First-principles data

Task: estimate the r2SCAN result for Rh2AuSn2 (P4/mbm).
Answer: field gradient's asymmetry (Rh) 0.18, field gradient Vzz (Au) 17.5 ×10²¹ V/m², field gradient's asymmetry (Au) 0.00, quadrupole coupling size (Au) 232 MHz and highest NQR line (Au) 116 MHz

Task: estimate the r2SCAN result for WCo5Pt6 (Cmmm).
Answer: field gradient's asymmetry (W) 0.01

Q: What does r2SCAN give for trigonal Sr6NiPd (P-31c)?
A: The field gradient's asymmetry (Sr) is 0.24, the field gradient Vzz (Ni) is -0.04 ×10²¹ V/m² and the field gradient's asymmetry (Ni) is 0.00.

Q: What does r2SCAN give for orthorhombic Pu2Au3Al4Si2 (Cmmm)?
A: The field gradient's asymmetry (Si) is 0.16.

Q: What does r2SCAN give for orthorhombic Au7In2Bi (Cmmm)?
A: The field gradient's asymmetry (Bi) is 0.02.

Q: What does r2SCAN give for hexagonal MgCuP (P-62m)?
A: The field gradient's asymmetry (Mg) is 0.04.

Q: What does r2SCAN give for orthorhombic LaFe2SiN (Cmcm)?
A: The field gradient's asymmetry (Fe) is 0.28.

Task: estimate the r2SCAN result for orthorhombic NbRuIrPt (Pmmm).
Answer: field gradient's asymmetry (Nb) 0.53 and field gradient Vzz (Ru) -2.47 ×10²¹ V/m²

Q: What does r2SCAN give for orthorhombic TaRh6Pt5 (Cmmm)?
A: The field gradient's asymmetry (Ta) is 0.88.

Q: What does r2SCAN+rVV10 give for tetragonal In4SnTe3 (I4/mcm)?
A: The field gradient's asymmetry (In) is 0.10, the field gradient Vzz (Sn) is -3.39 ×10²¹ V/m² and the field gradient's asymmetry (Sn) is 0.00.

Task: estimate the r2SCAN result for Mn2Rh4Ir3 (C2/m).
Answer: field gradient's asymmetry (Mn) 0.11

Task: estimate the r2SCAN result for orthorhombic Mg2CoIrGe2 (Ibam).
Answer: field gradient's asymmetry (Ge) 0.03

Task: estimate the r2SCAN result for tetragonal TaMnIrZn (I-4m2).
Answer: field gradient's asymmetry (Ta) 0.35 and field gradient Vzz (Mn) -0.45 ×10²¹ V/m²

Q: What does r2SCAN give for orthorhombic EuIrGe2 (Cmcm)?
A: The field gradient's asymmetry (Eu) is 0.23, the field gradient Vzz (Ir) is 6.06 ×10²¹ V/m² and the field gradient's asymmetry (Ir) is 0.79.

Task: estimate the r2SCAN result for hexagonal Y3PtAl3Ge2 (P-62m).
Answer: field gradient's asymmetry (Y) 0.57, field gradient Vzz (Pt) -1.19 ×10²¹ V/m² and field gradient's asymmetry (Pt) 0.00

Task: estimate the r2SCAN result for orthorhombic WFeRuIr (Pmmm).
Answer: field gradient's asymmetry (W) 0.90